{"formula": "bare amorphous InGaZnO4", "case": "recoil ejection of Zn from the surface, kick along the outward normal to the Zn atom, which has 3 Zn-O bonds to the surface and lies 1.55 Å below the highest atom, 1.16 nm² cell at 0 K", "xc": "r2SCAN molecular dynamics", "remark": "not checked against measurements; a learned potential made the glass", "est. post-escape outward K.E. of Zn (recoil energy 11.84 eV) [eV]": 1.18, "est. post-escape outward K.E. of Zn (recoil energy 12.58 eV) [eV]": 2.42}